Calculated properties

r2SCAN+rVV10 predicts that rutile TiO2 with 2 Al for Ti and 1 O vacancy in 8 formula units (lowest arrangement found, (110) film strained 50% of the way to the lattice of SnO2, space group P1) (remark: not checked against measurements) has an O character of the VBM of 0.98, a Ti character of the CBM of 0.92 and an O character of the CBM of 0.08.